Computed values

RbF₂ (#139), point defect Cl(F), site fraction 1/16; r²SCAN; substitutional energy: -0.03 eV
infinite-layer SrCuO2 (P4/mmm), Si substituting for Cu, 1 in 8; PBEsol; substitutional energy: -4.99 eV
TiMo4 (R-3m), (0001) surface, 13.6 Å film; PBEsol; specific surface energy: 3.12 J/m^2
(112̄0) BiLaCa₂O₆ surface (#148), thickness t = 6.0 Å; HISS+SOC; calculated band-gap energy: 3.66 eV
SbTeCl (P3m1), sheet, 1 layer; HSE06+D3(BJ); calculated smallest valence-to-conduction band gap at the same k-point: 2.564 eV; harmonic mean of the directional hole effective masses: 0.935 m0
La3PdAl3Si2 (P31m), Sn substituting for Si, 1 in 12; HISS; density of states within about 0.4 eV of the Fermi energy: 0.369 states/eV per atom
HgCd₅Se₆ (#157); vdW-DF2; volume: 31.7 Å^3/atom
Sn₃IrLa, (100)-oriented slab, thickness: approx. 10 Å, indexing: ordered cell; BLYP; density of states within about 0.2 eV of the Fermi energy: 0.470 states/eV per atom
MnPd5S (P4/mmm), Co substituting for Mn, 1 in 4; PBEsol; density of states within about 0.4 eV of the Fermi energy: 0.573 states/eV per atom; degree of spin polarisation around E_F: -11.81 %; net μ_spin per cell: 17.22 Bohr magnetons; maximum local spin moment: 4.137 Bohr magnetons
(100) GaCoFe surface (#107), thickness t = 4.3 Å; BEEF-vdW; vacuum work function: 4.36 eV
Pd₂RuO₆ (#162); r2SCAN+rVV10; density of states within about 0.4 eV of the Fermi energy: 0.367 states/eV per atom; degree of spin polarisation around E_F: -95.13 %; maximum local spin moment: 1.283 Bohr magnetons
Al₂Ga₂HgMgS₆Se₂ (#1); r²SCAN; enthalpy of mixing ΔH_mix from the P1 end members HgGaAlS₃Se and MgGaAlS₃Se: 0.231 meV/atom